Computed values

HSE06 hybrid DFT run on calcium tetrafluoroberyllate in No. 88, temperature: 100 finished: lattice thermal conductivity in its best direction at 100 K by the Boltzmann equation in HSE06 = 17.54 W/(m K), mean lattice thermal conductivity with one isotope of each element at 100 K by the Boltzmann equation in HSE06 = 15.47 W/(m K), share of the heat-carrying phonons' scattering that is by four-phonon collisions at 100 K by the Boltzmann equation in HSE06 = 2.2 %, free path beyond which half of the heat is carried at 100 K by the Boltzmann equation in HSE06 = 66.2 nm, lattice thermal conductivity along a at 100 K by the Boltzmann equation in HSE06 = 17.54 W/(m K), lattice thermal conductivity along b at 100 K by the Boltzmann equation in HSE06 = 17.54 W/(m K)
r2SCAN meta-GGA run on ScTbSe₂ in No. 166 finished: shear modulus = 39 GPa, Young's modulus = 101 GPa